Relaxed structures from a DFT study of Al on Sc's site next to N on O's site in Sc2O3 (Ia-3)

They can include metastable forms, forms that only their symmetry keeps from distorting, and reference structures, such as a clean host or a free molecule. Many lattices were held, and may come from another functional. Learned potentials proposed many of the starting structures, and made any amorphous part.

A supercell with the defect (1 Al, 1 N, 47 O and 31 Sc atoms, net moment 1 μB), relaxed in r2SCAN:
80
Lattice="0 9.8337 0 0 0 -9.8337 -9.8337 0 0" pbc="T T T"
Sc -2.423 2.075 -9.815
Sc -7.394 2.791 -9.82
Sc -4.914 9.828 -9.828
N -1.348 8.648 -9.089
O -6.294 1.289 -8.897
O -3.519 3.622 -8.897
O -8.446 6.235 -8.898
O -0.841 1.371 -8.589
O -8.886 3.554 -8.539
O -3.992 6.299 -8.546
O -5.902 8.443 -8.547
O -8.629 8.998 -8.537
O -3.607 0.939 -8.44
O -6.21 3.972 -8.44
O -1.288 5.883 -8.443
Sc -4.911 2.46 -7.731
Sc -9.822 7.379 -7.741
Sc -7.051 0.013 -7.393
Sc -2.075 0.018 -7.389
Sc -7.724 4.927 -7.375
Sc -2.818 4.919 -7.377
Sc -9.822 2.454 -7.039
Sc -4.925 7.383 -7.03
O -8.539 0.942 -6.291
O -1.287 3.982 -6.318
O -6.21 5.862 -6.303
O -3.626 8.899 -6.311
O -5.861 1.391 -6.211
O -3.977 3.528 -6.21
O -8.898 6.329 -6.22
O -0.933 8.451 -6.239
O -1.374 1.3 -5.865
O -8.436 3.636 -5.855
O -3.533 6.211 -5.859
O -6.322 8.551 -5.863
Sc -9.83 0.005 -4.917
Sc -4.918 -0.001 -4.915
Sc -7.369 2.107 -4.908
Sc -2.455 2.809 -4.922
Sc -4.918 4.918 -4.916
Sc -0.002 4.917 -4.914
Sc -7.375 7.03 -4.907
Sc -2.465 7.734 -4.928
O -3.512 1.281 -3.972
O -6.301 3.627 -3.975
O -1.393 6.211 -3.984
O -8.443 8.55 -3.957
O -8.894 1.395 -3.599
O -0.938 3.516 -3.625
O -5.86 6.308 -3.626
O -3.975 8.439 -3.616
O -6.21 0.943 -3.515
O -3.625 3.969 -3.534
O -8.548 5.863 -3.519
O -1.292 8.899 -3.546
Sc -4.907 2.449 -2.806
Sc -0.011 7.395 -2.793
Sc -7.028 4.908 -2.456
Sc -2.103 4.904 -2.471
Sc -7.765 0.016 -2.431
Sc -2.79 9.82 -2.436
Sc -0.018 2.432 -2.069
Sc -4.93 7.369 -2.103
O -8.545 3.948 -1.39
O -3.642 5.84 -1.412
O -6.224 8.903 -1.391
O -1.24 0.855 -1.315
O -3.952 1.38 -1.286
O -5.868 3.507 -1.286
O -0.929 6.266 -1.31
O -8.977 8.541 -1.267
O -1.392 3.606 -0.937
O -6.331 6.212 -0.942
O -3.532 8.532 -0.92
O -8.541 1.244 -0.824
Al -9.831 0.032 -0.027
Sc -9.827 4.914 -0.007
Sc -4.929 4.909 -0.003
Sc -2.455 6.982 -0.021
Sc -7.422 7.773 -0.024

A supercell with the defect (1 Al, 1 N, 47 O and 31 Sc atoms, net moment 1 μB), relaxed in HSE06:
80
Lattice="0 9.8337 0 0 0 -9.8337 -9.8337 0 0" pbc="T T T"
Sc -2.423 2.075 -9.816
Sc -7.393 2.791 -9.818
Sc -4.913 9.829 -9.829
N -1.351 8.65 -9.092
O -6.29 1.291 -8.893
O -3.52 3.621 -8.893
O -8.446 6.236 -8.894
O -0.847 1.373 -8.585
O -8.884 3.558 -8.537
O -3.989 6.296 -8.547
O -5.902 8.448 -8.544
O -8.625 8.992 -8.534
O -3.605 0.942 -8.443
O -6.21 3.969 -8.442
O -1.287 5.889 -8.445
Sc -4.91 2.46 -7.73
Sc -9.817 7.376 -7.738
Sc -7.05 0.014 -7.392
Sc -2.075 0.02 -7.387
Sc -7.721 4.926 -7.374
Sc -2.817 4.92 -7.376
Sc -9.822 2.455 -7.039
Sc -4.924 7.383 -7.031
O -8.538 0.946 -6.286
O -1.288 3.979 -6.314
O -6.21 5.865 -6.3
O -3.626 8.897 -6.309
O -5.863 1.39 -6.21
O -3.974 3.531 -6.21
O -8.895 6.326 -6.22
O -0.935 8.453 -6.244
O -1.373 1.302 -5.868
O -8.437 3.636 -5.857
O -3.535 6.212 -5.864
O -6.32 8.55 -5.866
Sc -9.83 0.005 -4.916
Sc -4.919 0 -4.915
Sc -7.369 2.108 -4.907
Sc -2.456 2.808 -4.921
Sc -4.918 4.918 -4.916
Sc -0.002 4.916 -4.913
Sc -7.375 7.031 -4.908
Sc -2.465 7.733 -4.929
O -3.515 1.282 -3.969
O -6.301 3.627 -3.971
O -1.392 6.211 -3.983
O -8.446 8.548 -3.955
O -8.893 1.391 -3.596
O -0.94 3.518 -3.623
O -5.864 6.305 -3.626
O -3.974 8.441 -3.618
O -1.294 8.895 -3.552
O -6.211 0.946 -3.517
O -3.625 3.966 -3.537
O -8.548 5.866 -3.522
Sc -4.908 2.45 -2.805
Sc -0.013 7.394 -2.793
Sc -7.029 4.909 -2.456
Sc -2.104 4.903 -2.471
Sc -7.765 0.013 -2.431
Sc -2.791 9.818 -2.437
Sc -0.017 2.431 -2.068
Sc -4.931 7.37 -2.104
O -8.544 3.944 -1.386
O -3.642 5.842 -1.41
O -6.226 8.901 -1.388
O -1.243 0.86 -1.318
O -3.949 1.377 -1.288
O -5.87 3.51 -1.285
O -0.933 6.262 -1.311
O -8.97 8.536 -1.27
O -1.389 3.605 -0.939
O -6.329 6.213 -0.945
O -3.539 8.53 -0.926
O -8.541 1.244 -0.827
Al -9.83 0.031 -0.029
Sc -9.827 4.914 -0.006
Sc -4.929 4.909 -0.002
Sc -2.457 6.981 -0.025
Sc -7.42 7.774 -0.021

A supercell with the defect (1 Al, 1 N, 47 O and 31 Sc atoms, net moment 1 μB), relaxed in PBEsol:
80
Lattice="0 9.8337 0 0 0 -9.8337 -9.8337 0 0" pbc="T T T"
Sc -2.426 2.072 -9.817
Sc -7.393 2.797 -9.821
Sc -4.915 9.83 -9.827
N -1.346 8.641 -9.077
O -6.292 1.29 -8.893
O -3.523 3.621 -8.895
O -8.448 6.234 -8.897
O -0.851 1.375 -8.586
O -8.884 3.555 -8.54
O -3.991 6.296 -8.545
O -5.904 8.447 -8.544
O -8.626 8.99 -8.532
O -3.608 0.942 -8.443
O -6.211 3.97 -8.444
O -1.289 5.88 -8.445
Sc -4.912 2.461 -7.736
Sc -9.828 7.378 -7.747
Sc -7.044 0.014 -7.389
Sc -2.073 0.016 -7.393
Sc -7.73 4.926 -7.376
Sc -2.825 4.919 -7.376
Sc -9.825 2.456 -7.033
Sc -4.924 7.383 -7.023
O -8.539 0.946 -6.288
O -1.29 3.98 -6.313
O -6.211 5.864 -6.299
O -3.626 8.897 -6.307
O -5.863 1.388 -6.211
O -3.977 3.531 -6.21
O -8.898 6.324 -6.221
O -0.934 8.452 -6.238
O -1.373 1.301 -5.867
O -8.439 3.636 -5.857
O -3.536 6.212 -5.86
O -6.319 8.55 -5.864
Sc -9.831 0.005 -4.918
Sc -4.918 0 -4.915
Sc -7.37 2.103 -4.908
Sc -2.455 2.815 -4.922
Sc -4.918 4.918 -4.916
Sc -0.003 4.917 -4.914
Sc -7.376 7.025 -4.908
Sc -2.465 7.74 -4.927
O -3.516 1.283 -3.97
O -6.3 3.627 -3.973
O -1.391 6.212 -3.983
O -8.445 8.549 -3.957
O -8.893 1.391 -3.6
O -0.939 3.52 -3.625
O -5.861 6.305 -3.624
O -3.973 8.443 -3.613
O -1.293 8.897 -3.55
O -6.21 0.945 -3.519
O -3.625 3.968 -3.537
O -8.547 5.864 -3.524
Sc -4.908 2.45 -2.812
Sc -0.011 7.393 -2.8
Sc -7.022 4.909 -2.456
Sc -2.098 4.906 -2.47
Sc -7.767 0.014 -2.433
Sc -2.796 9.822 -2.439
Sc -0.016 2.433 -2.067
Sc -4.928 7.367 -2.097
O -8.544 3.946 -1.388
O -3.641 5.843 -1.408
O -6.22 8.901 -1.387
O -1.244 0.863 -1.323
O -3.952 1.378 -1.288
O -5.869 3.512 -1.287
O -0.929 6.265 -1.31
O -8.968 8.533 -1.271
O -1.389 3.606 -0.94
O -6.326 6.213 -0.944
O -3.528 8.535 -0.917
O -8.537 1.245 -0.832
Al -0.003 0.027 -0.028
Sc -9.826 4.913 -0.008
Sc -4.928 4.91 -0.002
Sc -2.45 6.98 -0.016
Sc -7.419 7.775 -0.022

A supercell with the defect (1 Al, 1 N, 47 O and 31 Sc atoms, net moment 1 μB), relaxed in RPBE:
80
Lattice="0 9.8337 0 0 0 -9.8337 -9.8337 0 0" pbc="T T T"
Sc -2.424 2.075 -9.815
Sc -7.394 2.791 -9.821
Sc -4.914 9.829 -9.827
N -1.354 8.647 -9.088
O -6.301 1.286 -8.899
O -3.51 3.626 -8.901
O -8.436 6.231 -8.901
O -0.838 1.377 -8.594
O -3.996 6.308 -8.55
O -8.89 3.547 -8.542
O -5.902 8.435 -8.549
O -8.633 9 -8.525
O -3.611 0.937 -8.433
O -6.206 3.975 -8.432
O -1.284 5.881 -8.434
Sc -4.911 2.46 -7.732
Sc -9.823 7.381 -7.743
Sc -7.051 0.013 -7.391
Sc -2.074 0.011 -7.395
Sc -7.724 4.927 -7.376
Sc -2.82 4.92 -7.376
Sc -9.824 2.454 -7.039
Sc -4.925 7.383 -7.03
O -8.543 0.94 -6.297
O -1.284 3.985 -6.326
O -6.206 5.86 -6.31
O -3.63 8.902 -6.321
O -5.858 1.398 -6.207
O -3.981 3.52 -6.206
O -8.901 6.337 -6.215
O -0.93 8.441 -6.236
O -1.384 1.296 -5.865
O -8.428 3.64 -5.852
O -3.525 6.207 -5.856
O -6.331 8.556 -5.86
Sc -9.831 0.006 -4.917
Sc -4.918 0 -4.915
Sc -7.37 2.108 -4.908
Sc -2.455 2.809 -4.923
Sc -4.918 4.918 -4.916
Sc -0.003 4.917 -4.914
Sc -7.376 7.031 -4.907
Sc -2.465 7.735 -4.928
O -3.504 1.277 -3.974
O -6.31 3.631 -3.977
O -1.402 6.208 -3.988
O -8.434 8.554 -3.959
O -8.897 1.402 -3.603
O -0.934 3.508 -3.629
O -5.857 6.316 -3.629
O -3.979 8.432 -3.619
O -6.206 0.94 -3.506
O -3.629 3.972 -3.527
O -8.552 5.861 -3.511
O -1.29 8.902 -3.542
Sc -4.907 2.45 -2.806
Sc -0.011 7.395 -2.794
Sc -7.028 4.908 -2.456
Sc -2.102 4.905 -2.471
Sc -7.764 0.018 -2.43
Sc -2.79 9.822 -2.437
Sc -0.019 2.431 -2.07
Sc -4.929 7.368 -2.102
O -8.549 3.949 -1.399
O -3.645 5.838 -1.42
O -6.218 8.907 -1.398
O -1.238 0.852 -1.329
O -3.954 1.389 -1.283
O -5.865 3.499 -1.282
O -0.924 6.274 -1.306
O -8.98 8.528 -1.263
O -1.4 3.61 -0.935
O -6.339 6.209 -0.939
O -3.522 8.538 -0.913
O -8.53 1.239 -0.822
Al -0.002 0.026 -0.025
Sc -9.826 4.914 -0.007
Sc -4.928 4.91 -0.003
Sc -2.45 6.985 -0.017
Sc -7.422 7.772 -0.025
